Calculated properties

## BeCu<sub>2</sub>PbTe<sub>4</sub> [P1]
HSE06 results
calculated energy band gap: 0.00 eV

## BaMg<sub>6</sub>Ag<sub>4</sub> [P-6m2], +6.75% shear strain between [11-20] and [0001]
PBEsol results
density of states within about 0.4 eV of the Fermi energy: 0.529 states/eV per atom
total energy per atom referenced to zero strain: 5.050 meV per atom
shear stress: 1.216 GPa